Computed values

At the hybrid DFT (HSE06) level, a two-dimensional crystal of PbBi$_{2}$S$_{4}$ [R-3m] (1 layer) shows a calculated E$_{gap}$ of 1.66 eV. According to DFT (PBEsol), the Zr$_{4}$N$_{5}$(1 0 0) surface [I4/m] (7.2 Å film) has a calculated E$_{gap}$ of 0.00 eV. At the r2SCAN+SOC level, the YRu$_{4}$Sn$_{6}$(0 0 1) surface [I-42m] (9.8 Å film) shows a calculated E$_{gap}$ of 0.00 eV. At the DFT (PBEsol) level, Mn6FeCo3Ge6 [P312] shows a calculated E$_{gap}$ of 0.00 eV. At the HSEsol level, the Ca$_{4}$S$_{3}$(10-11) surface [R-3m] (10.2 Å film) shows a calculated E$_{gap}$ of 0.00 eV. According to DFT (PBEsol), LaAg3In2 [P63/mmc] has a calculated E$_{gap}$ of 0.00 eV. According to HISS, Ir$_{4}$Rh$_{6}$Ni$_{3}$Pt [P1] has a calculated E$_{gap}$ of 0.00 eV. According to DFT (r2SCAN), the NbVO$_{5}$(1 0 0) surface [P4/nmm] (6.8 Å film) has a calculated E$_{gap}$ of 2.81 eV. At the DFT (PBEsol) level, the (100) surface of HgSe [Pmn21] (7.9 Å film) (remark: doubtful: a label or description may not fit the structure that was computed) shows a calculated E$_{gap}$ of 0.43 eV. Experimentally, bulk HgSe (F-43m) has a band gap of 0.0 eV (zero-gap material). According to DFT (r2SCAN), the (001) surface of LaFeF6 [Fm-3m] (8.5 Å film) has a calculated E$_{gap}$ of 2.45 eV. According to DFT (r2SCAN), the Ba$_{3}$RhC$_{3}$N$_{3}$(0001) surface [P6$_{3}$/m] (5.7 Å film) has a calculated E$_{gap}$ of 0.41 eV. At the DFT (r2SCAN) level, the In$_{5}$Sn$_{6}$(1 1 0) surface [C2/m] (5.4 Å film) shows a calculated E$_{gap}$ of 0.00 eV. According to PBEsol+DMFT, the CrPt$_{5}$(0 1 0) surface [Cmmm] (11.7 Å film) has a calculated E$_{gap}$ of 0.00 eV. At the HSE12 level, the (11-20) surface of FeCo6Pd [P3m1] (5.0 Å film) shows a calculated E$_{gap}$ of 0.00 eV. According to hybrid DFT (HSE06), Sn$_{3}$CuAg$_{2}$ [R-3c] has a calculated E$_{gap}$ of 0.00 eV. According to DFT-LDA, the (001) surface of NbMo2 [I4/mmm] (19.1 Å film) has a calculated E$_{gap}$ of 0.00 eV. According to SCAN+rVV10, the RuNbO$_{4}$(1 0 0) surface [P-42$_{1}$m] (9.6 Å film) (remark: doubtful: so small a gap may close between the k-points) has a calculated E$_{gap}$ of 0.02 eV. At the DFT (PBEsol) level, Sc2SbTe [R3m] shows a calculated E$_{gap}$ of 0.00 eV. According to HISS+SOC, CuCNSe [R3m] has a calculated E$_{gap}$ of 3.48 eV. At the hybrid DFT (HSE06) level, the Mn$_{3}$Si$_{4}$(0 0 1) surface [I4/mmm] (9.2 Å film) shows a calculated E$_{gap}$ of 0.00 eV. According to hybrid DFT (HSE06), MnAu2Ag [I-4m2] has a calculated E$_{gap}$ of 0.00 eV. According to HISS, the SrSn$_{2}$Te$_{3}$(0 1 0) surface [C2/m] (20.5 Å film) has a calculated E$_{gap}$ of 0.44 eV. According to r2SCAN-L, K$_{2}$TlCl$_{3}$ [Immm] has a calculated E$_{gap}$ of 4.23 eV. At the hybrid DFT (HSE06) level, BiSbGa2O6 [Cm] shows a calculated E$_{gap}$ of 3.33 eV.